r²SCAN gives K₂ScAlO₄ [I4̄] an electron mass (in the ab plane) of 0.50 m_e and an electron mass (along c) of 0.47 m_e.
r2SCAN+rVV10 gives C₇H₉NO₃ [P2₁/c] a mean Bader charge (C) of 0.30 e, a mean Bader charge (H) of 0.32 e, a mean Bader charge (O) of -1.26 e and a mean Bader charge (N) of -1.21 e.
r²SCAN predicts that Ba₂CaBiO₆ [R3̄] has a quadrupole coupling size (Ca) of 0.749 MHz, a highest NQR line (Ca) of 0.160 MHz, a field gradient Vzz (Bi) of 1.65 ×10²¹ V/m², a field gradient's asymmetry (Bi) of 0.00, a quadrupole coupling size (Bi) of 16.8 MHz and a highest NQR line (Bi) of 2.80 MHz.
r2SCAN+rVV10 predicts that Hg3H2As2O8 [C2/c] has a bulk over shear modulus of 2.55, a longitudinal sound speed of 3.26 km/s, a transverse sound speed of 1.66 km/s, a mean sound speed of 1.86 km/s, a Debye temperature of 233 K and a minimum lattice thermal conductivity of 0.65 W/(m K).
r2SCAN+U predicts that Sr₂NiPuO₆ [P2₁/c] has a quadrupole coupling size (Ni) of 0.941 MHz and a highest NQR line (Ni) of 0.481 MHz.
r²SCAN gives Na3Tl3FeO8 [C2/m] an energy above hull of 47 meV/atom, a cohesive energy of 3.68 eV/atom, a density of 7.02 g/cm³ and a formation energy with spin-orbit coupling of -1.201 eV/atom.
r²SCAN predicts that Zr₆MoZn₅ [Cmmm] has a states at the Fermi level of 0.66 per eV per atom.
r²SCAN predicts that SrAgP₂O₇ [P2₁/c] has an elastic constant (C46) of -10.3 GPa.